{"formula": "e + PCl₂(SH) → Cl + PCl(SH)+ + 2e (dissociative ionization, gas phase)", "xc": "B2GP-PLYP-D3(BJ)//ωB97X-D3(BJ)", "remark": "not checked against measurements", "thermochemical threshold energy at 0 K [eV]": 11.06}
{"formula": "CoSi2", "sg": "Fm-3m", "case": "free-standing 2.97 nm thick (111) film, 29 atomic layers, both faces Si-terminated and cut 1.53 Å above the next Si layer, 300 K, current along [10-1], by projection on atomic spheres", "xc": "r²SCAN", "share of the ballistic conductance (layer 13 from the top, Si) [%]": 1.2, "share of the ballistic conductance (layer 14 from the top, Si) [%]": 1.1, "share of the ballistic conductance (layer 15 from the top, Co) [%]": 7.9, "share of the ballistic conductance (layer 16 from the top, Si) [%]": 1.1, "share of the ballistic conductance (layer 17 from the top, Si) [%]": 1.2, "share of the ballistic conductance (layer 18 from the top, Co) [%]": 8.5}
{"formula": "gas-phase SnCl₂(OH) fragmentation yielding SnCl₂ and OH", "xc": "PBE0-D3(BJ)//ωB97X-D3(BJ)", "remark": "not checked against measurements", "bond dissociation energy at 0 K [eV]": 1.82}
{"formula": "amorphous HfO₂ with 6.7 OH/nm²", "case": "(cyclopentadienyl)tris(dimethylamido)hafnium adsorbed on a full inhibitor layer of acetylacetone (enol) (bound by Hacac + OH* → C5H7O2* + H2O; 3.3 per nm²), A = 1.19 nm² per cell", "xc": "transition-state theory on r2SCAN+rVV10", "remark": "not checked against measurements; one patch of a glass that a learned potential made; with estimated vibrations", "log10 of the rate constant of molecular desorption in s⁻¹ (150 °C)": 11.7}
{"formula": "Ga in place of Al at the 180° domain wall on (10-10) in wurtzite AlN", "case": "the zigzag inversion boundary IDB*, charge 0, one defect per 93 Å² of wall", "xc": "HSE06 on r2SCAN+rVV10 geometries", "remark": "not checked against measurements", "binding energy to the wall (positive if they attract) [eV]": 0.001, "size of its energy difference between the two domains [eV]": 0.000}
{"formula": "the gas-phase dissociative ionization e⁻ + AlF → Al⁺ + F + 2 e⁻", "xc": "B2GP-PLYP-D3(BJ)//ωB97X-D3(BJ)", "remark": "not checked against measurements", "thermochemical threshold energy at 0 K [eV]": 12.77}
{"formula": "Au/Cu(100) (single adatom)", "xc": "transition-state theory on RPBE with r2SCAN+rVV10's prefactor", "remark": "the same calculation in r2SCAN+rVV10 missed its lab check on barriers; the prefactor is assumed, and may be tenfold off", "rate per path of exchange with a surface atom (25 °C) [s⁻¹]": 0.015, "rate per path of exchange with a surface atom (100 °C) [s⁻¹]": 10, "rate per path of exchange with a surface atom (250 °C) [s⁻¹]": 18000, "rate per path of exchange with a surface atom (400 °C) [s⁻¹]": 1.1e+06}
{"formula": "NaAlGe", "sg": "P4/nmm", "case": "crystal structure from r2SCAN", "xc": "r2SCAN+SOC", "ballistic conductance per area (across the (001) plane) [×10¹⁵ S/m²]": 0.0161, "ballistic conductance per area (across the (100) plane) [×10¹⁵ S/m²]": 0.0814, "ballistic conductance per area (across the (110) plane) [×10¹⁵ S/m²]": 0.0865, "ballistic conductance per area (across the (101) plane) [×10¹⁵ S/m²]": 0.0723, "ballistic conductance per area (across the (111) plane) [×10¹⁵ S/m²]": 0.0807}
{"formula": "gas-phase silylation Ti(N(CH3)2)2Cl2 + SiH4 → Ti(N(CH3)2)(SiH3)Cl2 + HN(CH3)2", "xc": "PW6B95-D3(BJ)//ωB97X-D3(BJ)", "remark": "not checked against measurements", "activation enthalpy at 298 K (from separated reactants, singlet path) [kJ/mol]": 137.6}
{"formula": "gas-phase reaction GaH3(CO) → GaH3 + CO", "xc": "a collision-limit estimate on ωB97M(2)//PBE0-D3(BJ)", "remark": "not checked against measurements; at the collision or kT/h limit", "log10 of an upper bound on the high-pressure rate constant in s⁻¹ (300 °C)": 13.1, "log10 of an upper bound on the high-pressure rate constant in s⁻¹ (400 °C)": 13.1}
{"formula": "β-Si₃N₄(0001) surface terminated with 6.0 F and 6.0 NH per nm²", "case": "reaction Si* + F* + HI(g) → SiI* + HF(g) at a top Si atom (originally bonded to 3 N and 1 F), surface area of 1.50 nm² per cell", "xc": "RPBE//r2SCAN+rVV10", "remark": "not checked against measurements", "reaction energy of the ligand's uptake [eV]": 0.98}
{"formula": "β-Ga2O3", "sg": "C2/m", "case": "interstitial O, in its lowest form at each charge", "xc": "HSE06", "remark": "not checked against measurements", "transition level above the valence band top at a hydrostatic volume change of -1.5% (0/-2) [eV]": 3.309, "transition level above the valence band top at a hydrostatic volume change of +1.5% (0/-2) [eV]": 3.291, "transition level above the valence band top at -1% strain under uniaxial stress along [100] (0/-2) [eV]": 3.253, "transition level above the valence band top at +1% strain under uniaxial stress along [100] (0/-2) [eV]": 3.348}
{"formula": "bare W(110)", "case": "reaction Mo(NtBu)2(NMe2)2 → Mo(NtBu)2(NMe2)* + NMe2* (Mo(NtBu)2(NMe2)2 = bis(tert-butylimido)bis(dimethylamido)molybdenum) at a full inhibitor layer of ethanol (bound by EtOH → C2H5O* + ½ H2; 6.7 per nm²), less one molecule per cell,, 1.48 nm² cell, gas at 10 Pa", "xc": "transition-state theory on r2SCAN+rVV10", "remark": "not checked against measurements; its electronic state is in doubt; the reference layer relaxed to a lower form; with estimated vibrations", "Arrhenius activation energy of the reaction from the adsorbed state (250 °C) [eV]": 2.76, "log10 of the prefactor of the reaction from the adsorbed state in s⁻¹ (250 °C)": 9.3, "log10 of the rate constant of the reaction from the adsorbed state in s⁻¹ (250 °C)": -17.3, "log10 of the forward rate per site in s⁻¹, ignoring the reverse reaction (250 °C)": -25.7}
{"formula": "m-zirconium(IV) oxide", "case": "As substituting for O (As_O), q = +2, S = 1/2, 3-fold coordinated O site with a mean Zr–O distance of 2.09 Å, approximate C1 symmetry", "xc": "PBEsol on HSE06 geometries", "remark": "this charge is never the stable one", "net spin on all the As atoms [electrons]": 0.46, "net spin on all the O atoms [electrons]": 0.35, "net spin on all the Zr atoms [electrons]": 0.19}
{"formula": "SiBr₂(CH₃)₂* → SiBr₂CH₃* + CH₃* on Mo(110)", "xc": "r2SCAN+rVV10//rev-vdW-DF2", "remark": "the same calculation in rev-vdW-DF2 missed its lab check; the path may rise further; only an estimate, as no saddle converged; further bonds break past the saddle", "activation barrier from the adsorbed reactant [eV]": 0.14, "energy of the transition state relative to the gas-phase reactant [eV]": -0.92}
{"formula": "coincidence interface of Cu(111) with O-terminated α-Al2O3(0001)", "case": "13:4 coincidence cell, rotation angle 13.9°, Al₂O₃ strained by -4.2% and -4.2%", "xc": "r2SCAN+rVV10", "remark": "not checked against measurements; an idealized interface; the partner is strained, as a thick film wouldn't be; the bare oxygen-rich face may have a lower form", "work of cleaving inside the Cu, leaving its interfacial layer attached [J/m²]": 3.73}
{"formula": "oxygen vacancy near the a-Al₂O₃/a-SiO₂ interface", "case": "site in the amorphous SiO₂ film, 3.0 Å off interface 2, CN = 2 (Si)", "xc": "r²SCAN", "remark": "one site in one model; shallow levels aren't counted", "stable charge with the Fermi level at the VBM of amorphous Al2O3 [e]": 2, "stable charge with the Fermi level at the CBM of amorphous Al2O3 [e]": 0.00}
{"formula": "amorphous 2:1:1 indium-gallium-zinc oxide", "case": "O atom (neighbours Ga at 1.82 Å (which has 4 O), Zn at 1.91 Å (4 O), In at 2.18 Å (6 O)), quenched structure 3, no defects, broadening of 1 eV, energy axis shifted so the ZnO peak matches experiment", "xc": "LAK with a full core hole on r2SCAN geometries", "remark": "not checked against measurements; a learned potential made the glass", "peak cross-section of the O K-edge absorption (1st of 3 peaks) [Mb]": 0.85, "peak cross-section of the O K-edge absorption (2nd of 3 peaks) [Mb]": 0.88, "peak cross-section of the O K-edge absorption (3rd of 3 peaks) [Mb]": 0.40}
{"formula": "the aqueous cleavage of the Si-N bond of SiF2-NH in the ring SiF2NH(SiH2NH)2 (a cluster model of silicon nitride) by OH⁻", "case": "3 further explicit waters, etchant at 1 mol/L, associative path", "xc": "LC-ωPBE-D3(BJ)/SMD//B3LYP-D4", "remark": "this method missed its lab check; the change with temperature is unreliable; ωB97M-V's Si-N barriers are far below those from measured etch rates", "log10 of the Eyring rate per bond in s⁻¹ (80 °C, 1 mol/L of etchant)": 2.0}
{"formula": "aqueous conversion of [VOF4(H2O)]⁻ (distorted octahedral, singlet) to [VOF4]⁻ (square pyramidal, singlet)", "case": "any H2O consumed or released counted as liquid water", "xc": "ωB97M-V/SMD//B3LYP-D4 with no outer waters", "remark": "not checked against measurements", "standard Gibbs energy change at 25 °C [kJ/mol]": -6.5}
{"formula": "F on O's site in amorphous In-Ga-Zn oxide (In:Ga:Zn = 5:1:6)", "case": "at an O site originally bonded to In at 2.14 Å, In at 2.20 Å, In at 2.21 Å, Fermi level at the conduction band minimum, against ½F2 and ½O2", "xc": "DD-PBE0", "remark": "a learned potential made the glass; not checked against measurements; one site in one model; includes a lasting rearrangement of the glass", "formation energy (charge -1) [eV]": -0.38}
{"formula": "H adatom on a freestanding 1T-phase ZrS₂ monolayer", "xc": "rev-vdW-DF2", "remark": "a shallow level, mostly set by the cell's size; depends on the cell's size; such values missed their lab check", "transition level above valence band (+1/0) [eV]": 0.92, "transition level below conduction band (+1/0) [eV]": 0.21, "transition level relative to the vacuum level (+1/0) [eV]": -5.67}
{"formula": "amorphous In-Zn oxide (In:Zn = 2:1)", "case": "O atom (bonded to 4 In; 3.28 Å from the defect) at an O vacancy holding one H (charge +1; as H on metal; the missing O was bonded to 4 In; nearest metals In at 2.1 Å, In at 2.2 Å, In at 2.6 Å, In at 3.0 Å and In at 3.5 Å)", "xc": "r²SCAN", "remark": "such values missed their lab check; a learned potential made the glass", "quadrupole coupling C_Q of ¹⁷O [MHz]": 1.45, "field-gradient asymmetry η": 0.30}
{"formula": "amorphous HfF₄", "case": "top Hf atom (originally bonded to 6 F) carrying 1 hfac (the surface has 1 F fewer), surface area of 1.39 nm² per cell", "xc": "r2SCAN+rVV10", "remark": "one site of one small amorphous model", "Bader charge of the Hf atom [e]": 2.88, "total Bader charge of the ligands [e]": -0.65, "outward displacement of the Hf atom [Å]": 0.06, "length of the Hf atom's shortest bond to the surface [Å]": 2.10, "number of the Hf atom's remaining bonds to the surface": 4}
{"formula": "reaction SiH4* → SiH3* + H* on Ni/Si-terminated NiSi(111) precovered with 1.3 (Cp) per nm²", "case": "in-plane cell area 1.54 nm²", "xc": "optB88-vdW//rev-vdW-DF2", "remark": "the same calculation in rev-vdW-DF2 missed its lab check on clean surfaces' barriers; the barrier may be too low, as DFT didn't follow the whole path", "reverse activation barrier from the separately adsorbed products [eV]": 1.51, "energy of the transition state relative to the gas-phase reactant [eV]": -0.07}
{"formula": "pristine Al(111)", "case": "Cl atom (bonded to Al) of intact adsorbed AlCl3, coverage = 0.91/nm2", "xc": "r2SCAN+rVV10", "bond length Cl-Al [Å]": 2.11, "height above the adsorbate-free surface's top heavy atom [Å]": 4.2}
{"formula": "the gas-phase protolysis SiH2Cl2 + H2O2 → SiHCl2OOH + H2", "xc": "transition-state theory with Eckart tunneling on CCSD(T)//ωB97X-D3(BJ)", "remark": "the same calculation in ωB97M-V missed its lab check on rates", "log10 of the rate constant in cm³ molecule⁻¹ s⁻¹ (100 °C, high-pressure limit)": -33.6, "log10 of the rate constant in cm³ molecule⁻¹ s⁻¹ (200 °C, high-pressure limit)": -29.6, "log10 of the rate constant in cm³ molecule⁻¹ s⁻¹ (300 °C, high-pressure limit)": -27.0, "log10 of the rate constant in cm³ molecule⁻¹ s⁻¹ (400 °C, high-pressure limit)": -25.0}
{"formula": "nickel", "sg": "Fm3̄m", "case": "silver as a solute on the (111) face, surface: vicinal (332) (unreconstructed), step: B (close-packed, triangular microfacet), terrace width: 11.3 Å, coverage: 1 Ag/7.3 Å of step, configuration: step-attached adatom", "xc": "r2SCAN+rVV10 on rescaled PBEsol geometries", "magnetic moment of Ag [μB]": 0.0}
{"formula": "CH₃CH(CH₃)CH₃ adsorbate on Al₃Ti(110), Al-terminated", "xc": "rev-vdW-DF2", "zero-point energy change on adsorption [eV]": 0.01, "net Bader charge on the adsorbate [e]": -0.08, "work function change on adsorption (one adsorbate per 1.4 nm²) [eV]": -0.05, "highest harmonic wavenumber of the adsorbate [cm-1]": 2992}
{"formula": "neutral B atom interacting with a neutral Sb atom in vacuum", "case": "different orbitals for different spins, lowest state found", "xc": "scalar-relativistic r2SCAN", "net number of unpaired spins (0.45 Å apart)": 0.00, "net number of unpaired spins (0.5 Å apart)": 0.00, "net number of unpaired spins (0.6 Å apart)": 0.00, "net number of unpaired spins (0.7 Å apart)": 0.00, "net number of unpaired spins (0.8 Å apart)": 0.00, "net number of unpaired spins (0.9 Å apart)": 0.00}
{"formula": "a-InGaZnO (In:Ga:Zn = 2:1:3) with one O atom replaced by N", "case": "at an O site originally bonded to Ga at 1.86 Å, Zn at 1.95 Å, Ga at 1.95 Å", "xc": "HSE06", "remark": "a learned potential made the glass; not checked against measurements, and a related check on crystals missed; one site in one model", "transition level above valence band (+1/-1) [eV]": 1.50}
{"formula": "RuAl", "sg": "Pm-3m", "case": "Mn on Al's site", "xc": "PBEsol", "local magnetic moment of the Mn defect atom along the cell's [μB]": 2.42}